{"compound": "CuLaBaSe3", "space_group": "Cmcm, #63", "method": "r2SCAN+rVV10", "energy offset between the first and second valence bands [eV]": 0.01}